Simulation summary

(101) surface of α-cristobalite SiO2 with 4.9 Q³ silanols per nm², reaction O-Al(iBu)2* + NH3 → O-Al(iBu)(NH2)* + isobutane (co-reactant's ligand exchange; following O-H* + Al(iBu)3 → O-Al(iBu)2* + isobutane; the grafted Al is bonded to one O and one OH of the surface), simulation box cross-sectional area: 1.63 nm2 by r2SCAN+rVV10 (remark: includes a rearrangement of the surface) => ΔE_ZPE for reactant adsorption before reaction 0.12 eV
F-terminated Si(110) (one F per surface Si atom), etch step (*Si)(*SiF)2SiF + Cl2(g) → (*Si)(*SiF)SiClF + *SiClF (Cl2 breaking the Si-Si chain bond), simulation box with 1.25 nm² in-plane area by r2SCAN+rVV10 => ΔZPE_ads (before reaction) 0.02 eV, zero-point vibrational energy (ZPVE) contribution to the reaction energy from isolated reactants to product 0.06 eV
AlN(10-10) with each surface Al terminated by one F and each surface N by one H, etch step *Al + *NH2 + HBr(g) → *Al-Br + NH3(g) (HBr turning NH2 into NH3; once the site has reacted with 1 HBr), simulation box with 0.93 nm² in-plane area by r2SCAN+rVV10 (remark: the reference surface relaxed to a lower form) => ΔZPE_ads (before reaction) 0.03 eV
AlOF in amorphous form, ligand transfer F* + Al(C2H5)3 → C2H5* + AlF(C2H5)2, which hands C2H5 to a top Al atom (originally bonded to 4 F and 2 O), periodic surface cell, 1.39 nm² in area by r2SCAN+rVV10 (remark: one site of one small amorphous model; the starting site has a lower form) => zero-point vibrational energy correction to the adsorption energy before reaction 0.03 eV, reaction ZPE change, ΔZPE_rxn (separated products minus separated reactants) 0.02 eV